At the transition-state theory on RPBE//r2SCAN+rVV10 level, the etch step (*Si)GeF3 + HF(g) + H2O(g) → *SiH + GeF4(g) + H2O(g) (HF breaking the last Ge-Si back bond, with H2O as the proton's relay; once the site has reacted with 2 HF) on Si0.5Ge0.5(100)-(2×1), with one H on each dimer atom (at a site where one Ge atom starts bonded to F at 1.72, F at 1.74, F at 1.74, Si at 2.39 Å, 1.22 nm² cell) (remark: r2SCAN+rVV10 missed its lab check on barriers; one random arrangement of the alloy) shows a log10 of the rate constant (s⁻¹) from the adsorbed state at 25 °C of -27.7.